Calculated properties

DFT (r2SCAN) predicts that PrMg8Zn4 (space group I4/mmm, no. 139) has an E_form of -0.17 eV atom⁻¹.
DFT (r2SCAN) gives VS4I (space group C2/c, no. 15) an E_form of -0.53 eV atom⁻¹.
DFT (r2SCAN) gives La2O (space group P-3m1) an E_form of -1.93 eV atom⁻¹.
DFT (r2SCAN) predicts that barium hexagallate (BaGa12O19) has an E_form of -2.17 eV atom⁻¹.